Simulation summary

Compound & Symmetry & Case & Method & Result \\
\hline
TaW3 & Immm, No. 71 & -2% biaxial strain in the (001) plane & HSE06 & volume per atom 15.9 Å³/atom \\
TlAsF4 & C2, No. 5 & - & PBEsol & volume per atom 18.9 Å³/atom \\
MgZn2S3 & P3m1, No. 156 & - & PET-OMAD-S (machine-learned potential) & volume per atom 20.3 Å³/atom \\
In5AlAs6 & Pmm2, No. 25 & - & r²SCAN & orientationally averaged effective hole mass (harmonic average) 0.080 m_e \\
LiCuGa2Se2S2 & C2, No. 5 & -2.4% biaxial strain in the (010) plane & r²SCAN & energy relative to the unstrained structure 5.714 meV atom⁻¹; average in-plane stress (σ_xx + σ_yy)/2 (tensile > 0) -1.903 GPa \\
GdYMn2Fe2Si4 & C222, No. 21 & - & PBEsol & average nearest-neighbor distance around Gd (CN = 16) 3.081 Å \\
PbSi4C & Imm2 & -2.4% uniaxial strain along [010] & PBEsol & calculated band gap E_g 0.00 eV \\
WMoSiGe3 & Cm, No. 8 & -0.5% uniaxial strain along [100] & r²SCAN & calculated band gap E_g 0.00 eV \\